Within DFT (PBEsol), NaAlSiO₄ in I4̄ is found to have a C33 of 86.33 GPa, a C44 of 36.16 GPa, a ν_H of 0.254, a v_L (polycrystal) of 6.378 km/s, a shear sound speed (polycrystalline) of 3.660 km/s and a Debye characteristic temperature from elastic data of 508.9 K. When NaAlSiO4 (nepheline, P63) is measured, the Poisson's ratio is 0.24 (natural mineral, Vishnevya Mts).
Within r2SCAN meta-GGA, the Ti-Ru-Pd compound Ti₈Ru₃Pd in P4/mmm is found to have a C33 of 239.2 GPa, a C44 of 81.79 GPa, a ν_H of 0.289, a v_L (polycrystal) of 6.221 km/s, a shear sound speed (polycrystalline) of 3.386 km/s and a Debye characteristic temperature from elastic data of 452.6 K.